First-principles data

Crystal	Space group	Case	Functional	Remark	Result
B2 TaRu	Pm-3m, #221	-	rev-vdW-DF2	doubtful: it includes the strain energy of another functional's geometry	ΔE relative to P4/mmm 32.52 meV/atom
Na2LiS3	Amm2, #38	under 3 GPa	PBE	-	longest center-to-vertex distance in the S coordination polyhedron 2.175 Å; relative change in volume ΔV/V0 -8.412 %
TiC2O6	C222, #21	-	PBEsol	-	CBM effective mass 1.87 m0
NbCrN2	P3m1, #156	-	PET-OMat-S (machine-learned potential)	-	min. optical phonon freq. at Γ (imag. as negative) 127.1 1/cm
Co3Pd	P-6m2, #187	-	LDA	-	calculated energy gap 0.00 eV
ZrTiSe4	I-4m2, #119	+4.5% (001) biaxial strain	LDA	-	elastic strain energy 50.72 meV/atom; average in-plane normal stress (+ tensile, − compressive) 7.295 GPa
zinc silicon nitride	R3m, #160	-	PBEsol	-	average volume per atom 10.5 Å3/atom
Sr2PtSeO6	C2/m, #12	-	PBE	doubtful	hole conductivity effective mass (directional harmonic mean) 3.622 m0